Computed values

At the r2SCAN+rVV10 level, the reaction In-O + HF → In-F + H-O of one molecule with one In-O bond in In$_2$O$_3$ (amorphous) (in the product state for one representative 2.14 Å In–O bond, attacked In initially coordinated by 6 O, leaving O by 3 In at 100° and 118° to that bond) (remark: a learned potential made the glass; other bonds change too; the molecule falls apart with no barrier; the attacked bond doesn't fully break) shows a distance between the attacked In and the leaving O of 2.21 angstrom, a r(In_attacked–F_molecule) of 2.47 angstrom, a distance d(F–H) between the molecule's F and the H being transferred of 2.51 angstrom and an O···H distance (leaving atom to transferred atom) of 1.02 angstrom.